Simulation summary

Crystal	Symmetry	Case	Functional	Remark	Result
CdO6Rb2Se2	#166	Cd vacancy	HSE06	-	(0/-1) acceptor level above the valence band 1.06 eV; (0/-1) acceptor level below the conduction band 4.39 eV; (-1/-2) double acceptor level above the valence band 1.21 eV; (-1/-2) double acceptor level below the conduction band 4.24 eV
rhombohedral Bi2Te3	R-3m	N on Te's site, site 6c at 0 0 0.21	HSE06	-	(0/-1) acceptor level above the valence band 0.00 eV; (0/-1) acceptor level below the conduction band 0.87 eV
CCl2N2Sr2	#12	Cl self-interstitial	r2SCAN with HSE06 band edges	further charges may be stable	(0/-1) acceptor level above the valence band 1.14 eV; (0/-1) acceptor level below the conduction band 4.32 eV
alpha-Al2O3	R-3c	H on O's site	r2SCAN with HSE06 band edges	further charges may be stable	(+1/0) donor level above the valence band 7.04 eV; (+1/0) donor level below the conduction band 1.05 eV; (0/-1) acceptor level above the valence band 7.16 eV; (0/-1) acceptor level below the conduction band 0.93 eV
RbZn(HSeO3)2Cl	P2/c	N on O's site, site 4g at 0.25 0.45 0.12	DD-RSH-CAM	-	(+1/0) donor level above the valence band 2.28 eV; (+1/0) donor level below the conduction band 5.77 eV; (0/-1) acceptor level above the valence band 2.99 eV; (0/-1) acceptor level below the conduction band 5.05 eV
BBaFO3Zn	#174	Si incorporated on the B sublattice	HSE06	-	(+1/0) donor level above the valence band 3.15 eV; (+1/0) donor level below the conduction band 2.32 eV; (0/-1) acceptor level above the valence band 3.91 eV; (0/-1) acceptor level below the conduction band 1.57 eV
AgGaSe4Zn2	#121	Mg incorporated on the Ga sublattice	HSE06	further charges may be stable	(0/-1) acceptor level above the valence band 0.06 eV; (0/-1) acceptor level below the conduction band 1.77 eV
2H-tungsten diselenide	#194	vacancy–N complex (V(Se)–N(Se))	HSE06	-	(+1/0) donor level above the valence band 0.50 eV; (+1/0) donor level below the conduction band 0.94 eV; (0/-1) acceptor level above the valence band 1.01 eV; (0/-1) acceptor level below the conduction band 0.44 eV
Y3AlO6	Cmc21	interstitial H	DD-RSH-CAM	-	(+1/-1) transition level above the valence band 4.69 eV; (+1/-1) transition level below the conduction band 2.82 eV
O21S6Sb2	#2	N incorporated on the O sublattice, Wyckoff position 2i (0.38, 0.09, 0.09)	HSE06	-	(+1/0) donor level above the valence band 0.61 eV; (+1/0) donor level below the conduction band 5.37 eV; (0/-1) acceptor level above the valence band 1.30 eV; (0/-1) acceptor level below the conduction band 4.68 eV
ordered ZnTe0.5Se0.5	#115	Zn vacancy	r2SCAN+rVV10 with HSE06 band edges	-	(0/-1) acceptor level above the valence band 0.17 eV; (0/-1) acceptor level below the conduction band 1.82 eV; (-1/-2) double acceptor level above the valence band 0.71 eV; (-1/-2) double acceptor level below the conduction band 1.28 eV
lanthanum disilicate	#1	Mg incorporated on the La sublattice, site at 0.06 0.53 0.48, multiplicity 1, Wyckoff letter a	DD-RSH-CAM	further charges may be stable	(+1/-1) transition level above the valence band 1.87 eV; (+1/-1) transition level below the conduction band 5.99 eV
fergusonite lutetium niobate	#15	Mg incorporated on the Lu sublattice	DD-RSH-CAM	-	(+3/+2) triple donor level above the valence band 1.06 eV; (+3/+2) triple donor level below the conduction band 5.24 eV
Al2Sn(BO3)2F2	I41/amd	O on F's site	HSE06	further charges may be stable	(0/-1) acceptor level above the valence band 1.49 eV; (0/-1) acceptor level below the conduction band 3.84 eV
BaAgSb	P63/mmc	Sn on Sb's site	r2SCAN+rVV10 with HSE06 band edges	-	(0/-1) acceptor level above the valence band 0.01 eV; (0/-1) acceptor level below the conduction band 0.50 eV
molybdenite (molybdenum disulphide)	#194	Cl in an interstitial position	HSE06	-	(+1/-1) transition level above the valence band 0.57 eV; (+1/-1) transition level below the conduction band 0.89 eV